Calculated properties

## Zr2RuGe2 (#127), neutral point defect V_Ru, 30-atom cell, from the pure elements
HSE06 hybrid DFT results
remark: doubtful: it includes the strain energy of another functional's geometry
E_f: 2.7 eV

## Ge3C2 (#44), (110) surface plane, 8.1 Å film
r2SCAN+SOC results
electron affinity (EA): 4.6 eV